DFT results

Formula	System	Functional	Remark	Result
amorphous ZrO2 on amorphous Al2O3	O atom (bonded to 3 Zr at 2.01 to 2.17 Å; 2.4 Å from the defect's centre; 1.5 Å into the amorphous ZrO2 from the interface) at an O vacancy (charge -1; spin moment 1 μB; 0.1 Å into the amorphous Al2O3 from the interface) in a stack	PBEsol ΔSCF on HSE06 geometries	atoms' shifts narrowly missed their lab check; one small model of the interface; the mean of any spin-split line	XPS binding-energy shift of O 1s from the same atom's defect-free value 0.03 eV
Ga2O3 in the amorphous state	O atom (bonded to 3 Ga at 1.86 to 1.92 Å) (the higher in coupling of 2 such), defect-free, quenched sample 7	HSE06 on r²SCAN geometries	such values missed their lab check; a learned potential made the glass	electric quadrupole coupling constant C_Q of the O-17 nucleus 7.54 MHz
initially bare W(110), after adding 14.2 F per nm²	one impact of a neutral 15 eV Ar atom, incident along the normal, on a line that passes 1.68 Å from F 1.6 Å above the top and 1.37 Å from F 1.3 Å above the top, slab at 0 K	r²SCAN molecular dynamics	one trajectory, not a mean	max. Ar depth relative to the highest host atom (positive below, negative above) -1.37 Å; closest approach d_min of the incident particle to any F atom 1.89 Å; closest approach d_min of the incident particle to any W atom 2.22 Å; max. recoil energy (target W atoms) 1.39 eV; max. recoil energy (target F atoms) 3.35 eV
CCH2CH2CCCHCHC* dissociation into CCH2CH2C* and CCHCHC* on N-precovered Ir(111) (3.9 N/nm²)	1.03 nm² cell	RPBE//rev-vdW-DF2	-	forward activation barrier from the adsorbed reactant 1.67 eV; reverse activation barrier from the separately adsorbed products 1.55 eV; transition-state destabilisation relative to the clean surface, both energies referenced to the gas (positive = less stable) 1.45 eV
InAs(001)-β2(2×4), clean	reaction AsH2C(CH3)3(g) → AsHC(CH3)3* + H* (dissociative adsorption) at the two atoms of one dimer (bare As and bare As), the dimer is a top one, 2.96 nm² cell	RPBE//r²SCAN+rVV10	not checked against measurements	product energy referenced to the separated reactants 0.52 eV; E(product, best site found) − E(separated reactants) 0.07 eV
Pca2_1 HfO2 (100) slab in vacuum (6 cation layers)	polar axis c, with 3 H2O taken up on each face per 25 Å² cell	HSE06 on r²SCAN+rVV10 geometries	not checked against measurements; the bare film is only metastable; some molecules are loosely bound and turn easily; sensitive to the arrangement of H	ionisation energy change ΔIE from the bare film (bulk band-edge reference, two-face average) -1.61 eV
Ge grain-boundary diffusion in fcc Rh along the Σ5 (310)[001] symmetric tilt boundary	-	r2SCAN	this method missed its lab check	energy of substitutional Ge relative to the lowest-energy Ge configuration there 0.00 eV; relative energy of the substitutional Ge–vacancy pair on Rh sites, referenced to the most stable Ge state there 1.13 eV; ΔE_int for Ge (interstitial or interstitialcy, relative to the most stable Ge state there) 0.42 eV
initially bare GaN(10-10), after adsorbing 6.1 Cl per nm²	0.99 nm² cell	HSE06//r²SCAN+rVV10	a rebuilt layer, which a real surface needn't reach	vacuum-level shift ΔE_vac from the unmodified surface, with the slab-interior potential as reference 1.39 eV